Computed values

crystal; symmetry; case; functional; remark; result
ZnCa₂O₃; #36; Li(Zn) defect, at the chemical potential limit most favorable to the defect; r²SCAN with HSE06 band edges; -; "formation energy at the VBM for charge state +1 0.47 eV; formation energy at the VBM for charge state 0 1.19 eV; formation energy at the VBM for charge state -1 2.43 eV"
Pb₄AuRb₃(010) slab; #59; top layer a half layer of Rb, then Pb, from the bulk band edges; r²SCAN; The ionisation energy lies outside the usual range, so it may be wrong; VBM depth below vacuum 1.48 eV
MnLa₄OS₆(112̄0) slab; #186; top layer S, then LaS and La₂MnOS₂; r²SCAN; -; "E − E_VBM of occupied surface states 0.18 eV; scalar surface stress ½ Tr f (positive if tensile) 0.1 N/m"
WMn2B4; Immm; (011) surface, ending in half a plane of W over Mn; r²SCAN; -; on-site magnetic moment μ of the outermost Mn atoms 3.37 μ_B
Ca₂BaTe₃(101̄0) slab; #164; top layer a half layer of BaTe, then CaTe, from the bulk band edges; HSE06; -; VBM depth below vacuum 4.62 eV
ZnSO4; Cmcm; (110) surface, ending in half a plane of Zn over O; r²SCAN; -; displacement of surface zinc atoms away from the middle of the slab -1.06 angstrom
InCaI₂Br; #11; -; r²SCAN+rVV10; -; "distance to the convex hull 66 meV atom⁻¹; cohesive energy 3.24 eV per atom; density 4.19 g/cm³; SOC-corrected formation energy -1.372 eV per atom"
Heusler Zn₂AuAg(100) slab; -; top layer a half layer of Zn, then AgAu; r²SCAN; -; scalar surface stress ½ Tr f (positive if tensile) 1.1 N/m